Computed values

At the rSCAN level, monoclinic Ge2 Si4 W3 in C2/m, no. 12 (remark: doubtful) shows a density of states within about 0.2 eV of the Fermi energy of 0.093 states/eV per atom.
At the GGA-PBEsol level, the cubic Ra(1 1 0) surface in Im3̄m, no. 229 (10.7 Å thick film) shows a density of states within about 0.2 eV of the Fermi energy of 0.975 states/eV per atom.